Formula  System  Method  Remark  ¹⁷O quadrupole coupling C_Q (eQV_zz/h) [MHz]  EFG asymmetry parameter η
amorphous InGaZnO4 (cooled at 270 K/ps)  O atom (bonded to 2 In, 1 Ga and 1 Zn at 1.89 to 2.24 Å), defect-free, quenched sample 2  DFT-r2SCAN  such values missed their lab check; a learned potential made the glass  2.21  0.87